Formula; Space group; System; Method; Density of states within about 0.4 eV of the Fermi level [states/eV per atom]; Energy relative to the C2/m order with 46% unlike pairs [meV/atom]
Hf4CN3; C2/m; C2/m order with 38% unlike pairs; PBEsol; 0.252; 7.137